Crystal, Symmetry, Case, Method, Remark, Result
OsO₂F₄, P6₁, +1.5% biaxial strain parallel to (0001), r²SCAN+D3(BJ), -, strain normal to the (0001) plane -0.484 %
NbMnGa, P6₃/mmc, -, DFT (r2SCAN), doubtful, elastic Debye temperature 418.4 K